crystal & method & remark & result \\
\hline
Nb(110)/TiN(110) & r2SCAN+rVV10 & - & work of separation 3.78 J/m²; work of adhesion (at most twice the metal's surface energy) 3.78 J/m²; contact angle 58 degrees; spacing 1.92 Å \\
Mo3Te4(10-11) (R-3)/ScAlN2(010) (Pmc2_1) [wurtzite (10-10)] interface & r2SCAN+rVV10 & this method failed a lab check: work of separation & work of separation 1.20 J/m² \\
NbPd3(001) (I4/mmm)/Mo2B(001) (I4/mcm) interface & r2SCAN+rVV10 & - & work of separation 5.35 J/m²; shortest distance across 2.06 Å; contact potential -0.26 eV \\
BeS(111)B (F-43m)/BAs(111)A (F-43m) interface, lattice match 2 & r2SCAN+rVV10 & - & work of separation 2.73 J/m²; shortest distance across 1.99 Å; interface dipole -0.79 eV \\
Mo(110) (Im-3m)/VIr3(110) (Pm-3m) interface & r2SCAN+rVV10 & - & work of separation 5.64 J/m²; shortest distance across 2.51 Å; contact potential 0.04 eV \\
PbS(111) (Fm-3m)/CdS(0001)A (P6_3mc) interface & r2SCAN+rVV10 & - & work of separation 0.63 J/m²; shortest distance across 2.57 Å; interface dipole -0.46 eV \\
Ag(111)/Nb2C(01−12) & r2SCAN+rVV10 & - & work of separation 2.41 J/m²; work of adhesion (at most twice the metal's surface energy) 2.41 J/m²; contact angle 18 degrees; spacing 2.01 Å \\
TaSi2(10-11) (P6_422)/W2C(010) (Pbcn) interface & r2SCAN+rVV10 & - & work of separation 4.35 J/m²; shortest distance across 1.96 Å; contact potential -0.11 eV \\
R-3m PtTe(0001) on C2/m Ni3Sn4(20-1) & r2SCAN+rVV10 & - & work of separation 1.10 J/m²; shortest distance across 2.54 Å; contact potential 0.38 eV \\
Sb(0001)/Ta2O5(110) & r2SCAN+rVV10 & this method failed a lab check: a work of adhesion's change between two substrates & work of separation 0.39 J/m²; work of adhesion (at most twice the metal's surface energy) 0.39 J/m²; contact angle 74 degrees \\
Pnma LaYO3(001) on I-42d CuAlSe2(101) & r2SCAN+rVV10 & - & work of separation 1.58 J/m²; shortest distance across 1.73 Å; interface dipole -1.76 eV \\
bilayer ZrBr & r2SCAN+rVV10 & - & work of separation 0.279 J/m²; shear stiffness 10.6 GPa/nm; gap between the layers' outermost nuclei 3.279 Å \\